compound	symmetry	theory	result
Rb₄Ti₂NH₂OF₁₅	#1	r2SCAN meta-GGA	E_form -2.9 eV/atom
CuAl₃O₆	#148	r2SCAN meta-GGA	crystallographic density Dx 4.57 g/cm^3; energy relative to competing phases 45 meV per atom; atomization energy per atom 5.76 eV/atom
CuCd4O5	P-1	r2SCAN+U	crystallographic density Dx 7.93 g/cm^3
ZrCo₃Ge₃	#63	r2SCAN meta-GGA	crystallographic density Dx 8.32 g/cm^3; energy relative to competing phases 96 meV per atom; atomization energy per atom 4.77 eV/atom; D(EF) 0.52 per eV per atom